DFT results

Task: estimate the PBEsol at r²SCAN's lattice result for a pair made of a vacant calcium site and the hydrogen interstitial in alpha-CaF2 (charge -1, C2v symmetry, local vibrational mode: the 3rd highest of 4, a bend or wag of H across its bonds to F and F).
Answer: ω_harm (72-site cell, 1 k-point) 1163 cm⁻¹

Q: What does harmonic transition-state theory on rev-vdW-DF2 give for the reaction Cu(hfac)(cod)* → Cu(cyclo[CH2CH2CHCHCH2CHCHCH])(hfac)* + H* on Al-terminated θ-CuAl2(001) precovered with 13.7 H per nm² (1.83 nm² cell, cod: 1,5-cyclooctadiene, hfac: hexafluoroacetylacetonate) (remark: this method missed its lab check on clean surfaces' barriers; the surface itself rearranges; the layer rearranges into a higher form than its reference, and a lower one may exist; may include a further rebuilding of the surface; any barrier to entering the layer is left out; may be too fast, as any rise to the separated fragments isn't counted)?
A: The base-10 logarithm of the reaction probability per incident gas molecule at 300 °C, if not blocked by the layer is 0.0.

Task: estimate the harmonic transition-state theory on r²SCAN+rVV10//rev-vdW-DF2 result for the reaction CoCp(CO)2* → Co(cyclo[CCHCHCHCH])(CO)2* + H* on Si-terminated CoSi2(111) precovered with 3.4 (Cp) per nm² (slab cell with a surface area of 1.49 nm²) (remark: the same calculation in rev-vdW-DF2 missed its lab check on clean surfaces' barriers; the barrier may be far too high, as the path may not begin at the reactant's lowest pose; the surface itself rearranges; the layer rearranges into a higher form than its reference, and a lower one may exist; the search may have missed a lower arrangement of the layer; may be too fast, as any rise to the separated fragments isn't counted).
Answer: log₁₀ of the forward rate constant kf (s⁻¹) at 200 °C -7.9, log₁₀ of the forward rate constant kf (s⁻¹) at 300 °C -4.9, log₁₀ of the forward rate constant kf (s⁻¹) at 400 °C -2.7 and base-10 logarithm of the reaction probability per incident gas molecule at 300 °C, if not blocked by the layer -15.7

Q: What does HSE06 on r²SCAN geometries give for an O atom (bonded to 3 In; to 4 In without the defect; 1.86 Å from the defect) at an O vacancy (charge +2; the missing O was bonded to 4 In; nearest metals In at 2.0 Å, In at 2.3 Å, In at 2.3 Å, In at 2.4 Å and Ga at 3.8 Å) in amorphous In-Ga-Zn oxide (In:Ga:Zn = 2:3:1) (remark: such values missed their lab check; a learned potential made the glass; includes a lasting rearrangement of the glass)?
A: The ¹⁷O C_Q is 6.59 MHz.

Task: estimate the r2SCAN result for an interstitial Ni atom in Si-rich hydrogenated amorphous silicon nitride (a-SiN:H) containing 13 at.% H (Fermi level in the centre of the gap) (remark: not checked against measurements; the glass is a bond-switching model).
Answer: most stable charge state 0.00 e

Q: What does r²SCAN on HSE06 geometries give for a pair made of a lanthanum atom occupying an aluminum lattice site and an yttrium atom occupying an aluminum lattice site in α-Al2O3 (charge -1, spin 1/2, about C1 symmetry, nucleus: O with 3 Al at 1.78 to 1.97 Å and 1 La at 2.18 Å, 3.19 Å from the atom with the most spin) (remark: in a test radical the isotropic part was over 25% off the all-electron value)?
A: The isotropic ¹⁷O HFCC is -61.0 MHz and the anisotropic part b of the ¹⁷O hyperfine interaction (A∥ = a_iso + 2b) is -6.96 MHz.

Task: estimate the r²SCAN+rVV10 on rescaled rev-vdW-DF2 geometries result for N penetration into Ru(10-10) (10.1 N/nm² (7/cell), weakest-bound adatom, surface → subsurface (≤ 2.15 Å deep), most stable site of each, rest on the surface) (remark: not checked against measurements; metastable, as a structure with two adatoms bonded lies lower; the saddle leads to a state with another adatom moved).
Answer: overall energy barrier without zero-point correction 0.95 eV

Q: What does rev-vdW-DF2 with HSE06 band edges give for Ca on Bi's site in rhombohedral Bi2Te3 (R-3m) (with the pure elements as reservoirs) (remark: not checked against measurements)?
A: The energy of defect formation with the Fermi level at the gap centre is -2.43 eV and the favored charge state for the Fermi level at the gap center is -1 e.

Task: estimate the HSE06 result for a beryllium atom occupying a silicon lattice site in quartz (SiO2) (P3221, trigonal) (charge -1, spin 1/2, about C1 symmetry, nucleus: O with 2 Si at 1.61 to 1.62 Å, 2.66 Å from the atom with the most spin).
Answer: isotropic ¹⁷O HFCC -7.76 MHz, anisotropic part b of the ¹⁷O hyperfine interaction (A∥ = a_iso + 2b) -2.02 MHz, ¹⁷O CQ -5.56 MHz, η 0.21, N↑ − N↓ in the atom's Voronoi cell 0.011 electrons and spin-up minus spin-down s occupation in the atom's PAW sphere 0.001 electrons

Q: What does LAK on r²SCAN geometries give for an O atom (bonded to 1 In and 3 Zn; 2.65 Å from the defect) at an O vacancy holding one H (charge -1; as H on metal; the missing O was bonded to 1 In and 3 Zn; nearest metals Zn at 1.6 Å, Zn at 1.9 Å, In at 2.1 Å, Zn at 2.5 Å and Zn at 3.1 Å) in a-In-Zn-O (cation ratio In:Zn = 1:5) (remark: such values missed their lab check; a learned potential made the glass; it may ionize in a larger cell; metals trap two of the electrons, and in HSE06 such forms are almost never as stable as charge +1)?
A: The ¹⁷O C_Q is -2.59 MHz.

Task: estimate the optB86b-vdW on r²SCAN geometries result for Ge migration by the interstitial mechanism in ZrN (Fm-3m) (remark: not checked against measurements).
Answer: activation energy for migration in three dimensions 3.03 eV and solution energy at the highest saddle point, relative to bulk Ge 11.15 eV

Task: estimate the r²SCAN ΔSCF on HSE06 geometries result for a Si atom (bonded to 1 O at 1.67 Å and 2 Si at 2.38 Å; 2.1 Å from the defect's centre; 1.9 Å into the Si from the interface) at a Si vacancy (charge 0; 0.4 Å into the Si from the interface) in a stack of (001)Si/HfO2 structure (remark: atoms' shifts narrowly missed their lab check; one small model of the interface; the frozen core made Si's shifts 12% too large in test molecules).
Answer: ΔBE(Si 2p) vs. the interior mean of defect-free Si 1.18 eV